1. monoclinic gallium oxide, W_Ga defect, at the 4i position with 6 O nearest neighbours, average bond length 2.00 Å, with elemental reservoirs: r2SCAN with HSE06 band edges (remark: not checked against measurements) formation energy for E_F in the middle of the band gap -0.27 eV, ground-state defect charge for E_F − E_V = E_g/2 2 e
2. rhombohedral indium gallium zinc oxide (R3m), Na_Ga defect, atoms exchanged with reservoirs of the pure elements: r2SCAN with HSE06 band edges + a polaron self-interaction correction (remark: not checked against measurements) formation energy for E_F in the middle of the band gap 4.39 eV, ground-state defect charge for E_F − E_V = E_g/2 -1 e